Calculated properties

Calculations on the manganese zinc cobalt selenide MnZn2CoSe4 [P-42m] (-0.75% uniaxial deformation along [001]) with PBEsol+DMFT yield a calculated energy gap of 1.61 eV.

With DFT-PBEsol, we obtain for CN2Ta2Ti [Ama2] a calculated energy gap of 0.00 eV.

With LAK, we obtain for intermetallic Sc3RuAg2 [P4/mmm] a calculated energy gap of 0.00 eV.

Calculations on Cu2GeTe4Zn [I-4] (under biaxial strain of -0.5% in the (110) plane) with DFT-HSE06 yield a calculated energy gap of 0.68 eV.

With DFT-HSE06, we obtain for MoNi6Zn [P4/mmm] (on the lattice of MoPd6Zn) a calculated energy gap of 0.00 eV.

With DFT-HSE06, we obtain for intermetallic ScPdAg [I4mm] a calculated energy gap of 0.00 eV.

With HISS, we obtain for Cl6STl2 [Immm] a calculated energy gap of 3.22 eV.

Calculations on ordered Ga0.5Al0.5N [R3m] (under biaxial strain of +3.6% in the (0001) plane) with DFT-PBEsol yield a calculated energy gap of 2.07 eV.

Calculations on CaSb2O6 [C2/m] (on the lattice of CaV2O6) with DD-RSH-CAM+SOC yield a calculated energy gap of 4.97 eV. When unstrained CaSb2O6 (layered structure, P-31m) is measured, the band gap is 3.6 eV.

Calculations on L12 AlPt3 with HISS+SOC yield a calculated energy gap of 0.00 eV.

Calculations on S6SeSn4Te [Cm] with HSE06+D3(BJ) (remark: doubtful) yield a calculated energy gap of 0.23 eV.

Calculations on strontium thioaluminate (SrAl2S4) [I422] with GW (G0W0 from r2SCAN) yield a calculated energy gap of 5.74 eV.

With DFT (LDA), we obtain for Mg3SSe2 [Immm] (under biaxial strain of -1% in the (001) plane) a calculated energy gap of 1.83 eV.

Calculations on CdN2Si [I-42d] with DD-RSH-CAM yield a calculated energy gap of 3.51 eV.

With r2SCAN+SOC, we obtain for Mg2GaSi [Amm2] (-0.75% uniaxial strain along [100]) a calculated energy gap of 0.00 eV.

Calculations on ordered PtSe0.5S0.5 [Fmmm] (-2.25% strain along [100], no Poisson relaxation) with DD-r2SCANH yield a calculated energy gap of 0.99 eV.